compound  case  method  zinc-67 nuclear quadrupole coupling constant (NQCC) [MHz]  site spin magnetisation (Voronoi-cell integration) [electrons]
ZnO (zinc oxide)  palladium substituting for zinc, charge +1, spin 3/2, about C3v symmetry, nucleus: Zn with 4 O at 1.95 to 2.02 Å, 3.24 Å from the atom with the most spin, mean of 3 alike  DD-PBE0 on HSE06 geometries  12.8  0.003